paraguanajuatite (Bi2Se3), Mo_Bi center
functional: r²SCAN+rVV10 with HSE06 band edges
remark: a charge may not be stable; this method missed its lab check
highest stable charge: 3 e

gas-phase proton-transfer reaction B(CH3)(OH)2 + H2O → B(OH)3 + CH4
functional: ωB97M-V//ωB97X-D3(BJ)
remark: this method missed its lab check on activation energies
activation enthalpy at 298 K (from separated reactants, singlet path): 146.8 kJ/mol

gaseous Pd(OH)(Me-amd)⁺, doublet, cation of: (N,N'-dimethylacetamidinato)(hydroxo)palladium
functional: ωB97X-D3(BJ)
zero-point energy: 3.926 eV

the aqueous cleavage of the Si-O bond of Si(OH)3-OSn(OH)3 (a cluster model of a silicate of Sn) by water, 3 further explicit waters, in pure water, associative path
functional: ωB97M-V/SMD//B3LYP-D4
remark: this method missed its lab check; the change with temperature is unreliable; the metal has fewer neighbors than in many solids, so may react far more easily than its film; the metal may hold too few waters; forms with a further bridge, which can be much lower, were left out
Gibbs energy barrier at 80 °C (largest rise from the reactants or any minimum reached first): 60.0 kJ/mol
log10 of the Eyring rate per bond in s⁻¹ (80 °C, in pure water): 4.0
Gibbs energy barrier at 160 °C (largest rise from the reactants or any minimum reached first): 62.5 kJ/mol
log10 of the Eyring rate per bond in s⁻¹ (160 °C, in pure water): 5.4